{"formula": "cesium thallium fluoride CsTlF2", "sg": "C2/m, No. 12", "xc": "r2SCAN shifted to the HSE06 gap", "refractive index at 589 nm (at 44° from c)": 1.77, "refractive index at 589 nm (along b)": 1.78, "refractive index at 589 nm (at 16° from a)": 1.79}
{"formula": "Ta2Rh3Ir3", "sg": "Pmmm", "xc": "r2SCAN", "interband ε2 (0.5 eV)": 11, "interband ε2 (0.75 eV)": 17, "interband ε2 (1 eV)": 34, "interband ε2 (1.25 eV)": 40, "interband ε2 (1.5 eV)": 24, "interband ε2 (2 eV)": 30}